Calculations on the P_i defect in alpha-silicon nitride (space group No. 159) with r²SCAN (remark: the spin is unsure; a lower state may be missing) yield a local moment on the P atom (charge +2, in its PAW sphere) of 0.39 μB and a local moment on the P atom (charge 0, in its PAW sphere) of 0.38 μB.